First-principles data

At the r2SCAN on HSE06 geometries level, a Cr dopant on an In site in cubic indium sesquioxide (charge +2, spin 1/2, on the In site with 6 O at a mean 2.19 Å, about C2 symmetry, nucleus: In with 6 O at 2.09 to 2.37 Å, 3.86 Å from the atom with the most spin, mean of 2 alike) (remark: the isotropic part lacks core polarization) shows an isotropic ¹¹⁵In hyperfine coupling a of 31.3 MHz and an axial ¹¹⁵In hyperfine coupling b (A∥ = a + 2b) of 0.68 MHz.